Computed values

Q: What does PET-MAD, on structures that it relaxed and DFT didn't give for the (1 1 0) surface of CsCl-type ZrRu (remark: on (110), nearest to Ru)?
A: The dissociation barrier of adsorbed N2 (MLIP, on MLIP-relaxed structures) is 1.00 eV, the N2 dissociation TS energy from a machine-learning potential on structures it optimized is -0.52 eV and the MLIP energy of adjacent coadsorbed N2 fragments (MLIP-relaxed structures) is -1.05 eV.